Calculated properties

[DFT-r2SCAN] Si monovacancy near the interface between SiO2 and Si(111), 1.5 Å into the Si from interface 2, at a site bonded to 4 Si (remark: one site in one model; one charge is only metastable; the defect moves or rebonds away from this site; includes a wider rearrangement of the stack; the same calculation in HSE06 missed its lab check): E(+1/0) − EV, with EV of Si = -0.30 eV
[DFT-r2SCAN] interstitial O near the HfO2/Si(001) interface, 0.6 Å into the Si from interface 2, the lower (001) face of Si against HfO2, bonded to 2 Si at charge +2, bonded to 2 Si at charge 0 (remark: one site in one model; one charge is only metastable; the same calculation in HSE06 missed its lab check): E(+1/0) − EV, with EV of Si = -0.51 eV